Q: What does DFT (r2SCAN) give for Mg on Ga's site in wurtzite GaN (P63mc) (charge -1, C3v symmetry, local vibrational mode: the highest of 2, 2-fold degenerate, in a phonon gap)?
A: The share of the mode's kinetic energy (on the defect's Mg) is 0.41, the share of the mode's kinetic energy (on a nearby Ga, the highest in share of 5 such) is 0.05, the share of the mode's kinetic energy (on a nearby Ga, the 2nd highest in share of 5 such) is 0.05, the share of the mode's kinetic energy (on a nearby Ga, the 3rd highest in share of 5 such) is 0.05, the share of the mode's kinetic energy (on a nearby Ga, the 4th highest in share of 5 such) is 0.04 and the share of the mode's kinetic energy (on a nearby Ga, the 5th highest in share of 5 such) is 0.03.